Simulation summary

Calculations on the Mg_4 cluster on H-terminated 4H-SiC(0001) (one H per top-layer Si atom) (no reaction with the surface) with rev-vdW-DF2 (remark: the same calculation in r2SCAN+rVV10 missed its lab check; a larger cell may hold a lower, longer shape; the flat form may be barely stable, or a saddle) yield a relative energy of the upright or heaped isomer with respect to the flat-lying isomer of -0.30 eV.